Sr2BiScO6 (P21/c) was studied in PBE, where its density equals 6.14 g/cm³, its energy above competing phases equals -48 meV/atom and its cohesive energy equals 5.28 eV/atom.

Within r2SCAN+rVV10, ZnGaAsTe (Cc) is found to have a formation energy of -0.43 eV per atom.

FeClF2 (Cc) was studied in r2SCAN+U, where its largest atomic moment equals 3.97 μB, its magnetisation equals 0.00 T and its lead of parallel spins over the best other order equals -125.1 meV per magnetic atom.

FeSbO2F2 (C2/c, no. 15) was studied in r2SCAN+U fit to orders, where its magnon bandwidth by the fit to orders equals 30 meV, its Curie-Weiss temperature by the fit to orders equals -301 K, its magnon speed by the fit to orders equals 11.6 km/s and its mean-field Néel temperature by the fit to orders equals 275 K.

Within r2SCAN+rVV10, Mn2NiGeO6 (R3, no. 146) is found to have a volume of 9.7 Å³ per atom.

Within r2SCAN, TcNaF6 (R-3, no. 148) is found to have a density of 3.29 g/cm³, an energy above competing phases of -80 meV/atom and a cohesive energy of 4.13 eV/atom.

Mn5BiTe8 (P3m1, no. 156) was studied in r2SCAN+rVV10, where its formation energy equals -0.42 eV per atom.

MnCo2F6 (Immm, no. 71) was studied in r2SCAN+rVV10, where its density equals 5.04 g/cm³, its energy above competing phases equals 29 meV/atom and its cohesive energy equals 4.53 eV/atom.

cubic perovskite CaKCl3 was studied in r2SCAN+rVV10, where its volume equals 30.0 Å³ per atom.

As measured, FeCsF4 (P4/nmm) has a Néel temperature of 160 K. FeCsF4 (P4/nmm, no. 129) was studied in r2SCAN+U fit to orders, Monte Carlo, where its Néel temperature by the fit to orders equals 173 K.

Ga2CaS4 (I-4, no. 82) was studied in vdW-DF3-opt2, where its magnetic moment equals 0.00 μB per atom.

InTlO2 (Ima2, no. 46) was studied in r2SCAN+rVV10, where its bulk modulus equals 52 GPa.

Measurements on TaKO3 (cubic perovskite, Pm-3m) find a density of 7.022 g/cm³ (calculated from crystal structure). Within r2SCAN, pyrochlore TaKO3 is found to have a density of 6.02 g/cm³, an energy above competing phases of 47 meV/atom and a cohesive energy of 6.35 eV/atom.

Within r2SCAN, Bi3Mn2 (Ibam, no. 72) is found to have a density of 9.34 g/cm³, a cohesive energy of 2.52 eV/atom and a states at Fermi level of 0.553 per eV per atom.

Within r2SCAN, Hf2BiCsO6 (Pmm2, no. 25) is found to have a volume of 14.7 Å³ per atom.

Within r2SCAN+rVV10, BiGeTaO6 (C2, no. 5) is found to have a volume of 11.7 Å³ per atom.

Within r2SCAN, Ru2MnNb (Fm-3m, no. 225) is found to have a formation energy of -0.31 eV per atom.

HgNa4Sb2 (R-3m, no. 166) was studied in r2SCAN+rVV10, where its computed band gap equals 0.95 eV.

Within r2SCAN, BaTl4SI4 (I4/mmm, no. 139) is found to have a magnetic moment of 0.00 μB per atom.

Within PBE+U linear response, Monte Carlo, CoKO2 (I-42d, no. 122) (transition: Néel) is found to have a Néel temperature by linear response of 706 K.

MnCaF5 (C2/c, no. 15) was studied in r2SCAN+U+rVV10, where its largest atomic moment equals 3.25 μB, its magnetisation equals 0.00 T and its lead of parallel spins over the best other order equals -20 meV per magnetic atom.

Within r2SCAN, TaCuS3 (Pnma, no. 62) is found to have a shear modulus of 17 GPa and a Young's modulus of 41 GPa.

Within HSE06, HBr2 (P21/c, no. 14) is found to have a computed band gap of 3.13 eV.

Within r2SCAN, Cu2BaGe2 (Pnma, no. 62) is found to have a density of 6.56 g/cm³, an energy above competing phases of 92 meV/atom, a cohesive energy of 3.80 eV/atom and a states at Fermi level of 0.48 per eV per atom.